r2SCAN+rVV10 predicts that the hexagonal SrPd₃In₂(101̄0) surface (P6/mmm) has a surface energy of 1.26 J m-2.
r2SCAN gives the hexagonal Y₂Ni₁₂P₇(112̄0) surface (P6̄) (NSP calculation) a surface energy of 1.61 J m-2.
r2SCAN+rVV10 gives the cubic ScHfRu₂(331) surface (Fm3̄m) a surface energy of 2.83 J m-2.
r2SCAN gives the monoclinic Cu₁₆Zn₈Ge₈OS₃₁(021) surface (Cm) (remark: may be polar) a surface energy of 0.57 J m-2.
r2SCAN+rVV10 predicts that the cubic ScRu₂Sb(331) surface (Fm3̄m) has a surface energy of 2.39 J m-2.
r2SCAN+rVV10 gives the orthorhombic CNSOF₅(111) surface (Pnma) a surface energy of 0.10 J m-2.
r2SCAN gives the tetragonal Sr₃SiO₅(100) surface (I4/mcm) a surface energy of 1.13 J m-2.
r2SCAN gives the CuAu-type CuInTe₂(113) surface a surface energy of 0.39 J m-2.
r2SCAN+rVV10 predicts that the tetragonal Zr₄TiSiSb₂(110) surface (I4/mcm) has a surface energy of 1.68 J m-2.
r2SCAN predicts that the orthorhombic TaNb₂C₃(103) surface (Immm) has a surface energy of 1.62 J m-2.
r2SCAN predicts that the Heusler ScPd₂In(331) surface (Fm3̄m) has a surface energy of 1.39 J m-2.
r2SCAN predicts that the (10-17) surface of CaGa2Sb2 (R-3m) has a surface energy of 0.56 J m-2.
r2SCAN predicts that the tetragonal Cu₂CdO₄(110) surface (I4₁/a) has a surface energy of 1.39 J m-2.
r2SCAN+rVV10 gives the orthorhombic La₄O₄S₃(100) surface (Amm2) a surface energy of 1.02 J m-2.
r2SCAN+rVV10 gives the monoclinic Cs₃Hg₄(310) surface (C2/m) a surface energy of 0.27 J m-2.
r2SCAN predicts that the (10-1) surface of Co3PbSn5 (C2/m) has a surface energy of 0.86 J m-2.